compound  symmetry  method  remark  electron effective mass [m_e]
Al2PBi  I-42d, No. 122  r2SCAN  doubtful  0.32